Simulation summary

Formula & Space group & Theory & Remark & Magnetic moment [μB per atom] \\
\hline
KLiLa4Ge2Te3 & P3m1 & r²SCAN & - & 0.0 \\
Bi$_{2}$TeO$_{6}$ & Aea2, No. 41 & HSE & - & 0.0 \\
Ca$_{3}$HfP$_{2}$Se$_{2}$ & Cmmm, No. 65 & r²SCAN+rVV10 & - & 0.0 \\
TiMnSb & P4/nmm & r²SCAN & - & 0.0 \\
Ac$_{2}$Ir$_{2}$O$_{7}$ & Fd$\bar{3}$m, No. 227 & r²SCAN & the magnetic order is undecided & 0.0 \\
Cs$_{2}$Ba$_{2}$SrO$_{4}$ & P3m1, No. 156 & r²SCAN+rVV10 & - & 0.0 \\
Na$_{2}$ZrSnTe$_{4}$ & P2/c, No. 13 & r²SCAN+rVV10 & - & 0.0 \\
P$_{2}$O$_{5}$ & Fdd2, No. 43 & r²SCAN & - & 0.0 \\
β-BiTaO$_{4}$ & - & r²SCAN+rVV10 & - & 0.0 \\
CsRhPd3Te2 & Amm2 & r²SCAN & the magnetic order is undecided & 0.0 \\
Ti$_{3}$N & P6$_{3}$/mmc, No. 194 & r²SCAN & - & 0.0 \\
Zr$_{4}$InN & P2/m, No. 10 & r²SCAN & - & 0.0 \\